{"compound": "tungsten interstitial in amorphous Zr2Al2O7", "system": "charge +1, mean over cells' lowest sites", "method": "r2SCAN", "remark": "a learned potential made the glass", "W Bader charge [e]": 1.48, "total magnetic moment [Bohr magnetons]": 1}